Q: What does r2SCAN+rVV10 give for a top Cd atom (originally bonded to 7 F) carrying 1 I (the surface has 1 F fewer) on CdF₂ (111) (simulation cell with a 1.50 nm² cross-section parallel to the surface)?
A: The Bader charge q of the cadmium atom is 1.42 e, the outward displacement of the Cd atom is 0.03 angstrom, the shortest bond length between the Cd atom and the surface is 2.27 angstrom and the number of remaining Cd–surface bonds is 6.